Cu2O(100) model of the Cu native oxide, with 5.6 bridging OH sites per nm², reaction Hf(OtBu)4 → Hf(OtBu)3* + OtBu* (with further changes of bonds; Hf(OtBu)4 = tetrakis(tert-butoxo)hafnium), 1.43 nm² cell, gas at 10 Pa
functional: transition-state theory on HSE06-D3(BJ)//r2SCAN+rVV10
remark: r2SCAN+rVV10 missed its lab check on sticking probabilities; crowded by its periodic images; includes a rearrangement of the surface; other bonds change too; the product can fall back, so it assumes a further step that takes 1 s; with estimated vibrations
log10 of the net rate per site in s⁻¹, ignoring competing reactions (150 °C): -0.9
log10 of the net rate per site in s⁻¹, ignoring competing reactions (250 °C): -4.4
log10 of the net rate per site in s⁻¹, ignoring competing reactions (350 °C): -6.8
log10 of the net rate per site in s⁻¹, ignoring competing reactions (450 °C): -8.5

surface-fluorinated β-Ga2O3(010), 11.6 F nm⁻², ligand transfer F* + AlCl(CH3)2 → Cl* + AlF(CH3)2, which hands Cl to a top Ga atom (originally bonded to 3 F and 2 O; already with 2 Cl in place of as many F), 1.37 nm² cell
functional: RPBE//r2SCAN+rVV10
remark: not checked against measurements; the surface is metastable, as it has a lower form
adsorption energy before reaction (negative if bound): -0.85 eV